Calculated properties

| compound | space group | case | method | remark | result |
|---|---|---|---|---|---|
| cubic hafnium nitride (HfN) | Fm-3m | vacancy-mediated Be diffusion, on the N sublattice, in a pair with one N vacancy | r²SCAN | not checked against measurements; activation energies built on it missed their lab check | barrier to long-range 3D migration 4.05 eV; peak energy of the highest impurity–vacancy exchange step, measured from the most strongly bound impurity–vacancy pair 4.05 eV |
| amorphous indium-gallium oxide (1:5 In:Ga) | - | O atom (bonded to 3 Ga at 1.84 to 1.88 Å) (the higher in coupling of 2 such), undefected host, quenched structure no. 6 | r²SCAN | such values missed their lab check; a learned potential made the glass | ¹⁷O NMR quadrupolar coupling parameter C_Q 6.17 MHz; asymmetry parameter of the nuclear quadrupole interaction 0.45 |
| bare Ru(0001) surface | - | band of the rock of CH3 bonded to N (mixed with the antisymmetric N-C stretch of CH3 bonded to N; the 3rd highest in wavenumber of 3 such; 6 modes per cell) at the reacting site after the step Ti(NMe2)4 → Ti(NMe2)3* + NMe2*, 1.0 nm² supercell | r2SCAN+rVV10 | such values missed their lab check in r2SCAN+rVV10; the product may have lower forms | intensity-weighted mean harmonic frequency 1069 cm-1; harmonic wavenumber with deuterium substituted for hydrogen 822 cm-1 |
| gallium arsenide (GaAs) | - | nearest-neighbor Va_As–Se_As pair, total spin moment of 0 μB in the 0 charge state and 1 μB in the -1 charge state | r²SCAN | one charge is never the lowest (negative U); the same atoms are lower as another defect; it has rearranged away from the named sites | mass-weighted structural difference ΔQ = (Σ mi ΔR_i²)^½ between charge states 0 and -1 17.22 amu^½ Å; maximum atomic displacement between charge states 0 and -1 1.75 Å |
| AlN(0001) surface with 3/4 of the topmost Al atoms terminated by OH and the remaining 1/4 by H2O | - | surface O atom (bonded to H and Al, and to Mo of the adsorbate; donating an H bond to O; 0.1 Å above the adsorbate-free surface's top heavy atom) beside intact adsorbed MoO2Cl2, surface coverage 1.00 nm⁻² | r2SCAN ΔSCF on r2SCAN+rVV10 geometries | its lab check passed, but had no case like this; the slab has an unscreened polarization field; the surface is metastable, as it has a lower form; the slab's own field lowers the top's lines by roughly 0.55 eV against the substrate's | O 1s binding energy (referenced to the vacuum level of the adsorbate-free surface, calibrated to one measured line) 536.43 eV |
| I-covered InP(110) at a coverage of 2.7 I atoms/nm², starting from the clean surface | - | removal of one surface atom as PI3(g), surface unit cell of 1.47 nm² | RPBE//r2SCAN+rVV10 | not checked against measurements; a rebuilt layer, which a real surface needn't reach; an upper bound | removal energy at the easiest site found, with any ligands taken from the surface 3.02 eV |
| MoCp2Cl2 adsorbed on Mo(110) precovered with 9.1 O per nm² | - | 1.75 nm² cell | rev-vdW-DF2 | this method missed its lab check on clean surfaces; an adsorbed state may be short-lived; it may split as it lands; it binds differently on the clean surface | E_ads − E_ads(clean surface), positive if weaker 0.75 eV |
| (101) surface of α-cristobalite SiO2 with a single-silanol density of 4.9 nm⁻² | - | C atom (in C10H10O3Sc; bonded to H, 2 C and Sc; C-C 1.47 to 1.52 Å, C-Sc 2.31 Å) of the adsorbed product of the step O-Sc(C5H5)2* + O3 → O-Sc(C5H5)(C5H5O3)* (earlier: ScCp3 binds at O-H and loses Cp as CpH), surface coverage 0.61 nm⁻² | r2SCAN ΔSCF on r2SCAN+rVV10 geometries | its lab check passed, but had no case like this; the product may have lower forms | C 1s binding energy (referenced to the vacuum level of the adsorbate-free surface, calibrated to one measured line) 288.97 eV |
| HfZrO4 | Pc | Ga on Hf's site next to a vacancy of O, on the O site with 2 Hf + 1 Zr neighbours at a mean 2.11 Å, net spin 1 μB at charge +2 and 0 μB at charge +1 | HSE06 + one-dimensional multiphonon theory | the host also self-traps holes; such values missed their lab check badly, and real capture can be far faster | σp (direct multiphonon, 300 K, q = +1) 4.3e-18 cm²; σp (direct multiphonon, 150 K, q = +1) 2.3e-19 cm²; σp (direct multiphonon, 450 K, q = +1) 1.7e-17 cm²; hole capture coefficient Cp at 300 K by direct multiphonon capture, initial charge state +1 3.2e-11 cm³/s; Ea of the hole-capture cross-section σp(T) around 300 K (initial charge state q = +1) 0.10 eV |
| gallium nitride (GaN) | - | nearest-neighbor B_Ga–Al_Ga pair, Cs-symmetric defect, net charge +1 | r²SCAN | further local modes may be missing | average B–N bond length over 3 bonds to the defect B 1.532 Å; average Al–N bond length over 4 bonds to the defect Al 1.881 Å; total magnetic moment (spin contribution) 1 Bohr magnetons |
| amorphous In-Ga oxide (In:Ga = 2:1) | - | 13 O atoms (those within 4 Å of the defect) at interstitial H (charge -1; as H on metal; nearest metals In at 1.8 Å, In at 1.8 Å, Ga at 3.0 Å, Ga at 3.1 Å and In at 3.3 Å) | r²SCAN | not checked against measurements; a learned potential made the glass; usually not the lowest form at this charge; without the cell's charged background, about 0.2 eV higher per unit of positive charge | average initial-state O 1s BE shift vs. the same atoms in the defect-free cell -0.07 eV |
| ferroelectric orthorhombic hafnium oxide | - | La_Hf, charge +2, spin 3/2, about C1 symmetry, nucleus: La with 8 O at 2.28 to 2.95 Å, part of the defect, 4.67 Å from the atom with the most spin | HSE06 | a lower, rearranged state exists; the ground state is unsure; the defect's images may have set the spin's place; the electron may be partly the host's own; the isotropic part lacks core polarization | isotropic HFCC for lanthanum-139 46.4 MHz; ¹³⁹La dipolar hyperfine term A_dip (A∥ = A_iso + 2A_dip) 13.8 MHz |
| gaseous SiH2(PMe3) | - | name: dihydrido(trimethylphosphine)silicon | binary-encounter-Bethe (BEB) theory on G0W0 levels//ωB97X-D3(BJ) | not checked against measurements | E(σ_max) for electron-impact ionization 62 eV |
| gaseous CrO2(OH) | - | name: hydroxodioxochromium | binary-encounter-Bethe (BEB) theory on G0W0 levels//ωB97X-D3(BJ) | not checked against measurements | total ionisation cross section σ_ion for 100 eV electrons 8.36 Å²; total ionisation cross section σ_ion for 200 eV electrons 7.40 Å²; total ionisation cross section σ_ion for 500 eV electrons 4.77 Å²; total ionisation cross section σ_ion for 1000 eV electrons 3.01 Å² |
| cubic copper (Cu) | Fm-3m | (100) cleavage through a layer of interstitial N, Γ_N = 3.92 nm⁻² (1 per 4 primitive 2D cells), cell charge q = 0, cleaved between atomic planes spaced by 1.79 Å | r²SCAN | not checked against measurements | change in unrelaxed cleavage energy per N atom with respect to the pristine crystal -1.48 eV; theoretical cohesive strength for rigid-block separation 18.7 GPa; relative change in maximum cleavage stress compared with the pristine crystal -20.4 % |
| Si(GeH3)3-OH(aq) | - | reactant state, dash marks the bond to be attacked | ωB97M-V/SMD//B3LYP-D4 | - | Si-O Wiberg bond order (bond to the leaving group) 0.74; partial charge on the central Si from IAO population analysis 0.64 e; IAO charge on the leaving O -0.90 e; E_HOMO -9.041 eV; LUMO energy (may be a diffuse state) 0.870 eV |